compound	space group	system	functional	remark	result
Ta2NbP3	R32	(10-10) surface, 4.9 Å film	hybrid DFT (HSE06)	-	density of states within about 0.2 eV of the Fermi level 0.432 states/eV per atom
Ag6 Cu1	R-3	(11-20)-oriented surface, 11.2 Å film	hybrid DFT (HSE06)	-	density of states within about 0.2 eV of the Fermi level 0.262 states/eV per atom
ScGe	P21/m	-	hybrid DFT (HSE06)	-	bulk modulus 98 GPa
Cl6 Rb2 Re1	Fm-3m	(111)-oriented surface, 17.2 Å film	DFT-PBEsol	not the ground state	electron affinity 4.26 eV
Be2 Cd1 P8 Si4 Zn1	C2	-	r2SCAN+rVV10	-	density of states within about 0.4 eV of the Fermi level 0.079 states/eV per atom
cadmium diarsenide (CdAs<sub>2</sub>)	I4<sub>1</sub>22	Al-on-As substitution (Al<sub>As</sub>), 1 in 16	hybrid DFT (HSE06)	doubtful: the run may have ended in a false, metastable or unconverged electronic or spin state	calculated gap between filled and empty levels 0.000 eV
Cd5 Se7 Zn2	R3m	Bi-on-Se substitution (Bi<sub>Se</sub>) (site 3 of 7), 1 in 21	r2SCAN+rVV10	doubtful: it includes the strain energy of another functional's geometry	substitution energy 2.63 eV
Ba1 Mg2 O14 Si4 Sr3	Cm	-	DFT (r2SCAN)	-	energy of mixing from Ba2MgSi2O7 and Sr2MgSi2O7 in the P-421m structure 1.124 meV/atom
Pt1 Sc2 Sn1	P2<sub>1</sub>/m	-	PET-MAD-S 1.6 (machine-learned potential)	-	lowest optical phonon at the zone centre (negative if imaginary) 75.19 cm⁻¹
Mg2 Pb5 S7	C2/m	Sb-on-S substitution (Sb<sub>S</sub>) (site 1 of 4), 1 in 21	DFT-PBEsol	doubtful: the moment doesn't fit the electron count, so bands are partly filled on this k-mesh	net spin moment of the cell 0.548 μB; largest spin moment on one atom 0.119 μB
O9 Sc4 Sr3	R3	Sn-on-Sc substitution (Sn<sub>Sc</sub>) (site 2 of 4), 1 in 8	DFT (LDA)	doubtful: it includes the strain energy of another functional's geometry	substitution energy 6.74 eV
Ge2 O8 Ti1 Zr1	I-4	-	DFT (LDA)	-	calculated band gap 2.70 eV